Computed values

| compound | symmetry | system | method | mean density of states in a window of roughly ±0.4 eV centred on E_F [states/eV per atom] |
|---|---|---|---|---|
| WB | C2/c | iridium at the tungsten position (Ir_W), 1/14 substitution | PBEsol | 0.389 |
| Ta3Mo2 | R-3m | - | r²SCAN+D3(BJ)-ATM | 0.730 |